Calculated properties

[DFT-PBE] CuCo2S4 (No. 141): density of states N(E) averaged over approximately EF ± 0.4 eV = 0.487 states/eV per atom
[DFT-PBE] PtAg2Au3 (No. 99): density of states N(E) averaged over approximately EF ± 0.4 eV = 0.352 states/eV per atom
[DFT-r2SCAN] ZrCuSiAs (P4/nmm): density of states N(E) averaged over approximately EF ± 0.4 eV = 0.183 states/eV per atom
[DFT-r2SCAN] ZrWN2 (No. 174), Zr-site Bi (3-fold site), doped with 11.1% bismuth: density of states N(E) averaged over approximately EF ± 0.4 eV = 0.149 states/eV per atom
[DFT-PBEsol] ordered W0.5Mo0.5Pt (No. 25), Mo-site Pb, 1 out of 8: density of states N(E) averaged over approximately EF ± 0.4 eV = 0.639 states/eV per atom
[DFT-r2SCAN] fcc Ru: density of states N(E) averaged over approximately EF ± 0.4 eV = 1.030 states/eV per atom
[DFT-PBE] Nb3CN2 (No. 38), Nb-site vanadium (next to 6 N), doped with 6.67% vanadium (remark: doubtful: the average over energy may be far from the value at the Fermi level itself, and can even change the other way): density of states N(E) averaged over approximately EF ± 0.4 eV = 0.431 states/eV per atom
[DFT-r2SCAN] ordered In0.5Ga0.5Sb (No. 21): density of states N(E) averaged over approximately EF ± 0.4 eV = 0.371 states/eV per atom